crystal	symmetry	case	functional	remark	result
HfTi2N4	Cmcm	-	r2SCAN	-	magnetic moment 0.00 μB per atom
Ca2Ni3Si2	Pmma	-	r2SCAN	-	shear modulus 45 GPa; Young's modulus 116 GPa
MgGa2GeN4	I-42m	Cu in an interstitial position	a hydrogen-like model (on r²SCAN's band mass)	a hydrogen-like estimate	defect's donor level, below the conduction-band bottom 0.03 eV
Ta4Ga2N	Pbam	-	r²SCAN+rVV10	-	shear modulus 116 GPa; Young's modulus 294 GPa